RPA@r2SCAN run on ordered NaMg0.5Zn0.5BN2 in C222, orthorhombic (remark: doubtful: the cell and its end members may not have kept one structure) finished: mixing energy relative to NaMgBN2 and NaZnBN2 in the I-4m2 structure = 4.183 meV per atom